r2SCAN predicts that CaBe2P2 (P-3m1) has a change of the gap with temperature near 300 K at a fixed lattice, with r2SCAN's phonons of -0.166 meV/K.